1. Ru4GeSi3 (R3), neutral Ru-on-Ge antisite, 32-atom cell: DFT-PBE net spin moment of the cell 0.002 μB, largest spin moment on one atom 0.001 μB
2. ReSTe (I-4m2), V_Te (q = 0) center, periodic cell with 24 atoms: PBE0 (remark: doubtful) net spin moment of the cell 0.500 μB, largest spin moment on one atom 0.406 μB
3. scandium zinc indium oxide ScZnInO4 (R3m), V_Zn (q = 0) center, periodic cell with 28 atoms: DFT-r2SCAN net spin moment of the cell 2 μB, largest spin moment on one atom 0.522 μB
4. manganese bismuth telluride MnBi2Te4 (R-3m), V_Mn (q = 0) center, periodic cell with 28 atoms: PBE+D3(BJ) (remark: doubtful: the moment doesn't fit the electron count, so bands are partly filled on this k-mesh) net spin moment of the cell 13.22 μB, largest spin moment on one atom 3.967 μB
5. dolomite-type BaB2TiO6 (R-3), Sb_Ti center, 1 in every 4 substituted: DFT-r2SCAN net spin moment of the cell 0.999 μB, largest spin moment on one atom 0.299 μB
6. Mg4Se3Te (Cm), Sb substituting for Se (site 1 of 3), under -1.5% of biaxial strain in the (001) plane ({10-11} on the underlying hexagonal axes), 8.33% Sb: PBE+D3 net spin moment of the cell 1 μB, largest spin moment on one atom 0.541 μB
7. TiSiO4 (C2), Ta_Ti center, 1 in every 6 substituted: optB88-vdW (remark: doubtful) net spin moment of the cell 0.089 μB, largest spin moment on one atom 0.018 μB
8. YLuSi2O7 (C2), N_O center (site 3 of 4), 7.14% N-doped: DFT-PBE net spin moment of the cell 1 μB, largest spin moment on one atom 0.486 μB
9. hafnium zirconium oxide HfZrO4 (P-4m2), Y_Hf center, 25% Y-doped: rVV10 net spin moment of the cell 0.990 μB, largest spin moment on one atom 0.074 μB
10. cesium silver aluminum chloride Cs2AgAlCl6 (Fm-3m), V_Cs (q = 0) center, periodic cell with 40 atoms: DFT-PBEsol (remark: doubtful) net spin moment of the cell 1 μB
11. rutile TiO2, V_Ti (q = 0) center, periodic cell with 24 atoms: DFT-r2SCAN net spin moment of the cell 4.001 μB, largest spin moment on one atom 0.685 μB
12. Sn2S3Se (P3m1), As_S center (site 3 of 3), 1 in every 12 substituted: PBE+D3(BJ) (remark: doubtful) net spin moment of the cell 0.107 μB, largest spin moment on one atom 0.023 μB
13. zinc-blende InP (F-43m), Pb_In center, 1 in every 27 substituted: DFT-PBEsol (remark: doubtful) net spin moment of the cell 0.493 μB, largest spin moment on one atom 0.045 μB
14. aluminum gallium nitride Al3Ga2N5 (R-3m), Si_Ga center, 25% Si-doped: PBE+D3 (remark: doubtful: the run may have ended in a false, metastable or unconverged electronic or spin state) net spin moment of the cell 0.000 μB, largest spin moment on one atom 0.000 μB
15. PdNi (R-3m), In substituting for Pd, 12.5% In: DFT (LDA) (remark: doubtful) net spin moment of the cell 5.896 μB
16. MgZn2O3 (Imm2), Mn substituting for Zn, 25% Mn: DFT-r2SCAN net spin moment of the cell 5 μB, largest spin moment on one atom 4.410 μB